DFT results

crystal & space group & case & functional & remark & result & measured \\
\hline
CuC4N2H4Cl2 & C2/m, monoclinic & - & BEEF-vdW & - & magnetic moment per atom 0.08 Bohr magnetons per atom & - \\
Cd2HgO3 & R-3m, rhombohedral & - & HSE06 & doubtful: it includes the strain energy of another functional's geometry & E_f -0.80 eV/atom & - \\
zinc-blende GaSb & F-43m & - & optPBE-vdW & - & calculated ε(lowest unoccupied) − ε(highest occupied) 0.000 eV & - \\
Pb7SSe2Te4 & P1, triclinic & neutral missing Pb atom (v_{Pb}) (site 1 of 7), 28-atom cell & PBEsol & - & mean outward NN displacement Δr around the defect -0.034 Å; largest displacement of a host atom 0.292 Å & - \\
(001) BaNiSn surface & P213, cubic & 10.3 Å film & optB86b-vdW & - & density of states N(E) averaged over approximately E_F ± 0.2 eV 0.658 states/eV per atom & - \\
(010) Bi2SeTe2 surface & P21/m, monoclinic & 6.5 Å film & HSE06 & doubtful: the cell's symmetry or starting geometry may have kept it from a lower structure & electron affinity 4.45 eV & - \\
(010) HfO4V surface & P2/c, monoclinic & 10.2 Å film & HSE06 & - & γ_surf 0.85 J/m^2 & - \\
TaTe4I & P-1 & P substituting for Te (site 3 of 4), 6.25% P & HSE06+D3(BJ) & - & calculated ε(lowest unoccupied) − ε(highest occupied) 0.000 eV & - \\
Pt2SSe2Te & Cm, monoclinic & Sb at the Te position (Sb_{Te}) (site 2 of 2), 16.7% Sb & r2SCAN+rVV10 & - & density of states N(E) averaged over approximately E_F ± 0.4 eV 0.188 states/eV per atom & - \\
Sc3Sb2Te & P63/mmc & neutral Te interstitial, 48-atom cell, from the pure elements & PBEsol & - & formation enthalpy 3.61 eV & - \\
(100) Hf2NNiZn surface & P4/nmm, tetragonal & 8.5 Å film & HSE12 & doubtful: it includes the strain energy of another functional's geometry & γ_surf 1.68 J/m^2 & - \\
(11-20) HgSSn surface & P3m1, trigonal & 5.9 Å film & HSE12 & - & calculated E_g 1.93 eV & - \\
(100) BaIrRhSn2 surface & P4/nmm, tetragonal & 9.2 Å film & r2SCAN & - & calculated E_g 0.00 eV & - \\
scheelite-type BaMoO4 & I41/a, tetragonal & Mn at the Mo position (Mn_{Mo}), 1 in 4 & evGW@r2SCAN & doubtful & calculated width of the largest electronic gap close to E_F 3.383 eV & undoped BaMoO4 (scheelite, I41/a): optical gap 4.47 eV (powder, ball-milled 30 min at 850 rpm, crystallite size 27 nm, UV-Vis absorption) \\
2H-WS2 & P63/mmc & Ge substituting for S, 1 in 16 & rev-vdW-DF2 & - & calculated width of the largest electronic gap close to E_F 0.560 eV; calculated ε(lowest unoccupied) − ε(highest occupied) 0.000 eV & undoped WS2 (P63/mmc): band gap 1.4 eV (indirect, bulk) \\
MgY2Cu2 & P4/mbm & (100) surface, 11.4 Å film & HISS+SOC & - & calculated E_g 0.00 eV & - \\